First-principles data

| Crystal | Space group | Case | Theory | Remark | Result | expt. |
|---|---|---|---|---|---|---|
| tetragonal CaCuO$_{2}$ | P4/mmm | scandium incorporated on the calcium sublattice (Sc$_\text{Ca}$), 1 in 8 | DFT (PBEsol) | - | electronic DOS in a window of about ±0.4 eV centered on the Fermi energy 0.165 states/eV per atom | - |
| orthorhombic ZrInSb$_{2}$ | Amm2 | neutral interstitial hydrogen (H$_\text{i}$), 24-atom cell | DFT (PBEsol) | - | electronic DOS in a window of about ±0.4 eV centered on the Fermi energy 0.357 states/eV per atom | - |
| rhombohedral RhFeNi$_{2}$O$_{6}$ | R3 | neutral nickel-on-rhodium antisite defect (Ni$_\text{Rh}$), 40-atom cell, from the pure elements | DFT (PBEsol) | doubtful | E$_{form}$ -0.38 eV | - |
| orthorhombic ordered In$_{0.6}$Al$_{0.4}$P$_{0.6}$As$_{0.4}$ | Imm2 | (100) facet, 8.2 Å film | sX-LDA | - | computed bandgap energy 1.43 eV | - |
| hexagonal Hf$_{6}$RhSn$_{2}$ | P-62m | - | AM05 | - | electronic DOS in a window of about ±0.4 eV centered on the Fermi energy 0.824 states/eV per atom | - |
| Ga2SSeTe(010) slab | Cc | 13.7 Å slab | r2SCAN meta-GGA | - | specific surface energy 0.58 J/m^2 | - |
| rhombohedral Zr$_{2}$MoFe$_{3}$ | R-3m | titanium incorporated on the zirconium sublattice (Ti$_\text{Zr}$), 1 in 12 | HSE06 hybrid DFT | doubtful: it includes the strain energy of another functional's geometry | energy of substitution 0.19 eV | - |
| tetragonal Ti$_{3}$WNi$_{2}$ | P4/mmm | (101) facet, 11.7 Å film | HSE06 hybrid DFT | - | electronic DOS in a window of about ±0.2 eV centered on the Fermi energy 0.681 states/eV per atom | - |
| orthorhombic ordered PbS$_{0.5}$Se$_{0.5}$ | Pmmm | bromine incorporated on the sulfur sublattice (Br$_\text{S}$) (site 1 of 2), 1 in 6 | r2SCAN meta-GGA | - | ⟨d$_{NN}$⟩ (dopant site, 6-fold coordination) 3.236 Å; relative change in volume per atom 2.154 % | - |
| cubic Sr$_{4}$SbTe$_{3}$ | Pm-3m | neutral tellurium vacancy defect (v$_\text{Te}$), 32-atom cell | HSE06 hybrid DFT | - | electronic DOS in a window of about ±0.4 eV centered on the Fermi energy 0.413 states/eV per atom | - |
| tetragonal PdAu$_{4}$Ag$_{4}$ | I4/mmm | - | vdW-DF3-opt1 | - | electronic DOS in a window of about ±0.4 eV centered on the Fermi energy 0.256 states/eV per atom | - |
| cubic V | Fd-3m | (111) facet, 9.9 Å film | DFT (PBEsol) | - | computed bandgap energy 0.00 eV | bulk V (phase not stated): band gap = 0 eV (metallic, no gap) |
| Mg3La2Zn3 | R3m | (11-20) surface, 7.5 Å film | SG4 | - | work function Φ 3.36 eV | - |
| hexagonal WAl$_{5}$ | P6$_{3}$22 | iron incorporated on the aluminum sublattice (Fe$_\text{Al}$) (site 2 of 3), 1 in 40 | N12 | - | electronic DOS in a window of about ±0.4 eV centered on the Fermi energy 0.264 states/eV per atom; spin polarization around the Fermi energy -0.44 %; maximum site-projected spin moment 1.991 Bohr magnetons | - |
| InBi | Pmmn | (010) surface, 16.9 Å film | DFT (PBEsol) | doubtful | specific surface energy 0.41 J/m^2 | - |
| hexagonal LaIr | P6$_{3}$/mmc | - | HSE06 hybrid DFT | doubtful: it includes the strain energy of another functional's geometry | E$_{f}$ -0.79 eV per atom | - |
| B19 TiPd | Pmma | - | DFT (PBEsol) | - | electronic DOS in a window of about ±0.2 eV centered on the Fermi energy 1.164 states/eV per atom; average Fermi velocity 2.948 10⁵ m/s | - |
| triclinic Au$_{4}$InSi | P-1 | - | r2SCAN meta-GGA | - | electronic DOS in a window of about ±0.4 eV centered on the Fermi energy 0.307 states/eV per atom | - |
| FeCo2Ga | Fm-3m | Al substituting for Fe, 1 in 8 | DFT (PBEsol) | - | electronic DOS in a window of about ±0.4 eV centered on the Fermi energy 0.472 states/eV per atom; spin polarization around the Fermi energy 1.68 %; net spin magnetisation per cell 35.18 Bohr magnetons; maximum site-projected spin moment 2.773 Bohr magnetons | - |
| rhombohedral In$_{2}$GaAl$_{3}$N$_{6}$ | R3 | neutral indium vacancy defect (v$_\text{In}$) (site 1 of 2), 48-atom cell | DFT (PBEsol) | - | net spin magnetisation per cell 3 Bohr magnetons; maximum site-projected spin moment 0.472 Bohr magnetons | - |
| hexagonal MnFe$_{3}$ | P6$_{3}$/mmc | (0001) facet, 7.8 Å film | MEAM (force field) | - | specific surface energy 1.91 J/m^2 | - |
| rhombohedral ordered Cd$_{0.2}$Zn$_{0.8}$Se$_{0.2}$Te$_{0.8}$ | R3m | (11-20) facet, 6.4 Å film | r2SCAN meta-GGA | - | computed minimum direct band gap 2.148 eV | - |
| hexagonal Sc$_{3}$Rh$_{2}$In$_{3}$ | P-62m | silver incorporated on the rhodium sublattice (Ag$_\text{Rh}$), 1 in 6 | MS-PBEl | - | electronic DOS in a window of about ±0.4 eV centered on the Fermi energy 0.579 states/eV per atom | - |
| trigonal RuNi | P3m1 | - | DFT (PBEsol) | - | lattice parameter a 2.624 Å; unit-cell parameter c 16.18 Å; crystallographic density D$_{x}$ 11.00 g/cm³; average nearest-neighbor distance 2.510 Å; minimum nearest-neighbour distance 2.458 Å | - |